Simulation summary

cubic TiVRuSn (1 1 0) surface in F-43m, 8.9 Å slab / r2SCAN / calculated energy band gap 0.00 eV
rhombohedral Li<sub>4</sub>SrAs<sub>2</sub> (11-20) surface in R-3m, 4.4 Å slab / r2SCAN / calculated energy band gap 0.92 eV
CaNi2Pd2Ga6 in Amm2 / OFR2 / calculated energy band gap 0.00 eV
Fe<sub>5</sub>CoNi<sub>4</sub>, slab model of the (110) surface, t<sub>film</sub> ≈ 8 Å, surface ∥ parent {310}_tet, Pt replacing the outermost Fe / v2-sregTM / calculated energy band gap 0.00 eV